KMnFeF6 [Pmmm] by r2SCAN+rVV10 → density 3.39 g/cm³, energy above competing phases 15 meV/atom, cohesive energy 4.49 eV/atom
Mn₃Mg₈O₁₁ [No. 166] by r2SCAN+U → density 4.14 g/cm³, energy above competing phases 14 meV/atom
VSbO₃ [No. 148] by r2SCAN → density 4.70 g/cm³, energy above competing phases 21 meV/atom, cohesive energy 5.18 eV/atom
monoclinic thulium nickelate by r2SCAN+U → density 8.92 g/cm³, energy above competing phases -30 meV/atom
BiAuCs₂ [No. 67] by r2SCAN+rVV10 → density 6.36 g/cm³, energy above competing phases 27 meV/atom, cohesive energy 2.47 eV/atom
titanous chloride [No. 12] by PBE → density 2.31 g/cm³, energy above competing phases 27 meV/atom, cohesive energy 4.04 eV/atom; vs measured: TiCl3 (hexagonal): density = 2.64 g/cm³ (298 K); TiCl3 (phase not stated): cohesive energy = 3.93 eV per atom (heats of formation)
Na2CoO3 [Cmc21] by r2SCAN+rVV10 → density 3.07 g/cm³, cohesive energy 4.10 eV/atom
Zn₄RbSb₃ [No. 123] by r2SCAN+rVV10 → density 5.61 g/cm³, energy above competing phases 17 meV/atom, cohesive energy 2.20 eV/atom, states at Fermi level 0.13 per eV per atom
Mo₃TlS₃ [No. 176] by r2SCAN+rVV10 → density 6.80 g/cm³, energy above competing phases -25 meV/atom, cohesive energy 4.90 eV/atom
K2ZnCoF6 [P4/mmm] by r2SCAN+U → density 3.94 g/cm³, energy above competing phases 1 meV/atom
Pd₃Ni₂₀B₆ [No. 225] by PBEsol → density 9.10 g/cm³, states at Fermi level 0.99 per eV per atom
InPdNa [No. 63] by r2SCAN → density 5.44 g/cm³, energy above competing phases 77 meV/atom, cohesive energy 2.88 eV/atom, states at Fermi level 0.37 per eV per atom
hydrogen phosphide [No. 160] by r2SCAN+D4 → density 0.87 g/cm³; vs measured: PH3 (phase not stated): density = 0.896 g/cm³ (138 K, X-ray density, X-ray diffraction)
LiCuFe2Se4 [I-4] by r2SCAN+rVV10 → density 4.80 g/cm³, energy above competing phases 14 meV/atom, cohesive energy 3.85 eV/atom
Mn₃Ca₂O₈ [No. 166] by r2SCAN → density 4.12 g/cm³, energy above competing phases 40 meV/atom, cohesive energy 5.30 eV/atom
Ta₂YC₂ [No. 166] by PBE → density 10.75 g/cm³, energy above competing phases 62 meV/atom, cohesive energy 7.71 eV/atom, states at Fermi level 0.39 per eV per atom
Cs3LiPb4 [Cmcm] by PBE → density 5.22 g/cm³, energy above competing phases 36 meV/atom, cohesive energy 2.18 eV/atom, states at Fermi level 0.03 per eV per atom
PdYGe [No. 44] by r2SCAN → density 7.63 g/cm³, energy above competing phases -51 meV/atom, cohesive energy 5.08 eV/atom, states at Fermi level 0.36 per eV per atom
VK₂AsO₅ [No. 26] by r2SCAN → density 3.15 g/cm³, cohesive energy 4.77 eV/atom
MoNiP8 [P-31c] by r2SCAN → density 4.53 g/cm³, energy above competing phases 17 meV/atom, cohesive energy 4.05 eV/atom, states at Fermi level 0.14 per eV per atom
TcCoCl₅ [No. 12] by r2SCAN+U+rVV10 → density 3.55 g/cm³, energy above competing phases 22 meV/atom
C15 Os₂La by r2SCAN → density 14.98 g/cm³, energy above competing phases 87 meV/atom, cohesive energy 6.75 eV/atom, states at Fermi level 1.07 per eV per atom
barium diiodide [No. 129] by vdW-DF-cx → density 5.16 g/cm³, energy above competing phases 62 meV/atom; vs measured: BaI2 (orthorhombic, Pnma): density = 5.236 g/cm³
disilver selenide [No. 90] by r2SCAN → density 6.97 g/cm³, energy above competing phases 11 meV/atom, cohesive energy 2.88 eV/atom; vs measured: Ag2Se (P212121): density = 8.19 g/cm³, cohesive energy = 2.91 eV per atom (heats of formation)
MgLa₂Sb₄ [No. 129] by r2SCAN → density 6.32 g/cm³, energy above competing phases 102 meV/atom, cohesive energy 3.74 eV/atom, states at Fermi level 0.41 per eV per atom
NiMn2O4 [Imma] by r2SCAN → density 5.30 g/cm³, energy above competing phases 7 meV/atom, cohesive energy 5.04 eV/atom
Ba2B6O11 [Fdd2] by r2SCAN → density 4.13 g/cm³, energy above competing phases 18 meV/atom, cohesive energy 6.64 eV/atom
Ni₃K₂Cs₃F₁₁ [No. 99] by r2SCAN+U → density 4.63 g/cm³, energy above competing phases 22 meV/atom
palmierite-type Ba3Nb2O8 [R-3m] by r2SCAN → density 5.32 g/cm³, cohesive energy 6.37 eV/atom
Ba3Ti2Os2O12 [Pn-3m] by r2SCAN → density 7.25 g/cm³, cohesive energy 6.00 eV/atom, states at Fermi level 0.094 per eV per atom
NbLi₂As₂ [No. 164] by r2SCAN → density 4.94 g/cm³, cohesive energy 3.71 eV/atom, states at Fermi level 0.278 per eV per atom
PtSr₃CsI₅ [No. 47] by rev-vdW-DF2 → density 4.57 g/cm³, energy above competing phases 215 meV/atom, states at Fermi level 0.24 per eV per atom